crystal & symmetry & case & method & remark & interatomic distance of the most elongated B-N neighbor pair at 3.5% applied shear strain [angstrom] & interatomic distance of the most elongated B-N neighbor pair at 7% applied shear strain [angstrom] & interatomic distance of the most elongated B-N neighbor pair at 10.5% applied shear strain [angstrom] & interatomic distance of the most elongated B-N neighbor pair at 14% applied shear strain [angstrom] & interatomic distance of the most elongated B-N neighbor pair at 17.5% applied shear strain [angstrom] & interatomic distance of the most elongated B-N neighbor pair at 21% applied shear strain [angstrom] \\
\hline
BN & P63/mmc & layered hexagonal structure, in shear on (10-10) along [-12-10], other stresses relaxed & r2SCAN+rVV10 & past the first instability in r2SCAN+rVV10 & 1.457 & 1.471 & 1.486 & 1.502 & 1.519 & 1.537 \\